In2GaAlN4 in P3m1, -2.4% uniaxial strain along [0001] by DFT (PBEsol) -> direction-averaged hole mass mh (harmonic mean) 0.332 m_0, strain energy 6.226 meV/atom, uniaxial stress (+ tensile, − compressive) -6.063 GPa
Cs3RbPt2Cl12 in P-4m2, under +4.5% shear between [001] and [100] by DFT (PBE) -> calculated energy band gap 2.0 eV
2H-SiC, -0.75% uniaxial strain parallel to [11-20] by Tersoff (force field) -> strain energy 0.827 meV/atom, uniaxial stress (+ tensile, − compressive) -3.412 GPa
Fe2PtNi in Cmmm by EAM (force field) -> bulk modulus K 172 GPa
WS3 in P4/nmm by DFT (PBE) -> ρ 3.518 g cm⁻³, mean nearest-neighbour distance 2.227 angstrom, a-axis length 6.368 angstrom, lattice parameter c 6.518 angstrom, average first-shell bond length around the S site 2.287 angstrom
ZrTiO4 in I-4m2 by DFT (PBEsol) -> V/N 13 A^3/atom
Y3TiO6 in P-62m, +0.75% biaxial strain parallel to (0001) by DFT-LDA -> net spin moment 0.1 Bohr magnetons per atom
CdCl2 in P-4m2 by PBE+D3(BJ) -> ΔE (vs. R-3m phase) 82.59 meV/atom
AuTeI in P21/c, (010)-plane biaxial strain: +3%, cell clamped out of plane by PBE0@PBE -> calculated energy band gap 2.1 eV; vs measured: unstrained AuTeI (P21/c): optical gap = 0.9 eV (approximate value, spectral reflectance)
TiSn3S2Se6 in P3m1 by PET-MAD-S 1.6+D3(BJ) (machine-learned potential) -> V/N 24 A^3/atom
BaMgOS in Cmcm by DFT (PBEsol) -> bulk modulus K 60 GPa
SrZrO3 in Imma, in the unit cell of SrRuO3 by revPBE -> calculated lowest direct bandgap 3.930 eV